## decomposition of surface-bound AlHF<sub>2</sub> to surface-bound AlHF and fluorine adatom on Mo(110)
optB88-vdW//rev-vdW-DF2 results
remark: this method puts whole depositions too far uphill; a bond is so stretched that an adsorbate may be little more than its pieces
energy change of the surface reaction, each species adsorbed on its own: 0.50 eV

## elementary step BHN(C(CH<sub>3</sub>)(NCH(CH<sub>3</sub>)<sub>2</sub>))(CH(CH<sub>3</sub>)<sub>2</sub>)* → BH* + iPr-AMD* over Cu(111), iPr-amd: N,N'-diisopropylacetamidinate
optB88-vdW//rev-vdW-DF2 results
remark: not checked against measurements
energy change of the surface reaction, each species adsorbed on its own: 1.00 eV